First-principles data

r2SCAN+rVV10 run on Si(111), with one H on each top Si atom, etch step (*Si)GeH2(OH) + HF(g) → *SiH + GeH2F(OH)(g) (HF breaking the last Ge-Si back bond), 1.15 nm² cell finished: length of the new Si-H bond in the product = 1.50 Å
harmonic transition-state theory on optB88-vdW//rev-vdW-DF2 run on dissociation of adsorbed MoO(C₂H₅)Cl₂ into adsorbed MoO(C₂H₄)Cl₂ and H on Mo(110) (remark: the same calculation in rev-vdW-DF2 missed its lab check on barriers) finished: log10 of the forward rate constant in s⁻¹ (200 °C) = 7.9, log10 of the forward rate constant in s⁻¹ (300 °C) = 8.7, log10 of the forward rate constant in s⁻¹ (400 °C) = 9.3, log10 of the backward rate constant in s⁻¹ (300 °C, per site at unit coverages) = 3.4
ωB97M-V/SMD//B3LYP-D4 run on sixth transition state in the aqueous cleavage of the Si-N bond of Si(NHSiH3)F2-NHSiH3 (a cluster model of silicon nitride) by HF with H3O⁺, 3 further explicit waters, etchant at 1 mol/L, its parts already together, associative path; at this point: Si-N breaks finished: Si-N Wiberg bond order (bond to the leaving group) = 0.05, intrinsic atomic orbital charge on the central Si = 1.99 e, intrinsic atomic orbital charge on the leaving N = -1.01 e
scalar-relativistic PBE0 run on copper–palladium neutral-atom pair in isolation, most stable electronic state found, E = 0 for the dissociated atoms (remark: not checked against measurements) finished: interaction energy (0.7 Å apart) = 589.6 eV, interaction energy (0.8 Å apart) = 347.9 eV, interaction energy (0.9 Å apart) = 214.2 eV, interaction energy (1 Å apart) = 134.1 eV, interaction energy (1.1 Å apart) = 84.18 eV, interaction energy (1.2 Å apart) = 52.90 eV
RPBE-D3//r2SCAN+rVV10 run on ZnEt2 adsorbed on fluorinated bixbyite Y2O3(111), with 3.1 bridging F per nm², intact molecule, surface coverage 0.52 nm^-2 (remark: not checked against measurements) finished: adsorption energy (negative if bound) = -0.90 eV
r2SCAN+rVV10 run on imidazole adsorbed on hydroxylated α-Al2O3(0001), with 15.3 bridging OH per nm², intact molecule, surface coverage 0.73 nm^-2 (remark: not checked against measurements) finished: adsorption energy (negative if bound) = -0.69 eV
optB88-vdW//rev-vdW-DF2 run on CN(ads) → C(ads) + N(ads) on NiSi(111) with Ni/Si termination (remark: the same calculation in rev-vdW-DF2 missed its lab check) finished: activation barrier from the adsorbed reactant = 1.37 eV
RPBE + defect scattering theory run on YSi (Cmcm), off-center Cl on Si's site (remark: not checked against measurements) finished: residual resistivity in the dilute limit (averaged over directions) = 36.8 μΩ cm per at.%